{"compound": "K₂TbTmS₄", "space_group": "P2/m", "method": "r2SCAN+rVV10", "formation energy [eV/atom]": -2.2}